Formula  Symmetry  System  Method  Remark  Result
wurtzite-type ZnO with calcium substituted on 41.7% of the cation sites  -  σ = 0, single SQS configuration, Zn$_{28}$Ca$_{20}$O$_{48}$  HSE06 hybrid DFT  not checked against measurements  static relative permittivity ε$_{r}$ normal to c at constant strain 8.20; static dielectric tensor component ε$_{33}$ at fixed strain 10.60
tetragonal (P42/nmc) phase of ZrO$_{2}$ doped with In on 6.25% of cation sites, with 1.56% of the O sites vacant for charge compensation  -  σ = 0, single SQS configuration, Zr$_{30}$In$_{2}$O$_{63}$  DFT-LDA  the same calculation in r2SCAN+rVV10 missed its lab check  energy relative to the polar orthorhombic Pca2_1 phase -3.7 meV per formula unit
amorphous SiO2 with 4.1 OH per nm²  -  MoF6 adsorbed on a full inhibitor layer of trimethoxy(propyl)silane (bound by Si(nPr)(OMe)3 + H* → SiC5H13O2* + CH4O; 2.8 per nm²), less one molecule per cell,, 1.45 nm² cell  transition-state theory on r²SCAN+rVV10  not checked against measurements; one patch of a glass that a learned potential made; the slab has a lower form; with estimated vibrations  Arrhenius activation energy of molecular desorption at 400 °C 0.43 eV; log10 of the frequency factor for molecular desorption in s⁻¹ at 400 °C 15.3; log10 k$_{des}$ (k$_{des}$ in s⁻¹) for desorption of the intact molecule at 250 °C 11.2; log10 k$_{des}$ (k$_{des}$ in s⁻¹) for desorption of the intact molecule at 400 °C 12.1; log10 k$_{des}$ (k$_{des}$ in s⁻¹) for desorption of the intact molecule at 550 °C 12.7
formation of 2 C2* from adsorbed CCCC on the Si-terminated (011) facet of PtSi (axis lengths c > a > b)  -  -  optB88-vdW//rev-vdW-DF2  the same calculation in rev-vdW-DF2 missed its lab check  activation barrier relative to the adsorbed reactant 3.19 eV
iridium oxide  No. 136  $\mathrm{W_{i}}$ migration  optB86b-vdW on r²SCAN geometries  not checked against measurements  migration energy along [001] 0.95 eV; migration energy for three-dimensional diffusion 1.24 eV; formation energy of the highest transition state for W migration, referenced to bulk W 3.49 eV; true interstitial energy above the ground-state configuration on a host lattice site 0.26 eV; direct interstitial hopping barrier (no intermediate substitutional configuration) 0.70 eV
gas-phase protolysis MoO2Br2 + (CH3)2NNH2 → MoO2(CH3N(CH3)NH)Br + HBr  -  -  transition-state theory with Eckart tunneling on PW6B95-D3(BJ)//ωB97X-D3(BJ)  the same calculation in ωB97M-V missed its lab check on rates  log10 of the high-pressure-limit rate constant (cm³ molecule⁻¹ s⁻¹) at 100 °C -18.1; log10 of the high-pressure-limit rate constant (cm³ molecule⁻¹ s⁻¹) at 200 °C -17.7; log10 of the high-pressure-limit rate constant (cm³ molecule⁻¹ s⁻¹) at 300 °C -17.4; log10 of the high-pressure-limit rate constant (cm³ molecule⁻¹ s⁻¹) at 400 °C -17.1
[Al(H$_{3}$SiO$_{4}$)$_{2}$(H$_{2}$O)$_{4}$]⁺ cation in water  -  octahedral, singlet, ligand bound by 2 O, protonated at O ×6; ligand, in any protonation state: silicate  B3LYP-D4/C-PCM with 12 explicit outer waters  -  mean length of the bonds between Al and ligand O 1.808 angstrom; average Al–O$_{w}$ bond distance 1.974 angstrom; number of H-bonds donated to outer-shell waters 9; total number of HBs accepted from the outer solvating waters 5
gas-phase dissociation Mo(cod)(CO)2 → Mo(cod)(CO) + CO  -  cod: 1,5-cyclooctadiene  ωB97M-V//ωB97X-D3(BJ)  not checked against measurements  BDE(0 K) 1.77 eV